Crystal	System	Theory	Remark	Energy gained as the hydroxylated monolayer bonds to the metal and releases H2 (positive if favorable) [J/m²]
Ir(111) under a methylated silica monolayer that faces it with 4 metal-bound oxygens per Si8O12 cell	a stand-in for low-k material	r2SCAN meta-GGA	not checked against measurements; an idealized interface	-0.424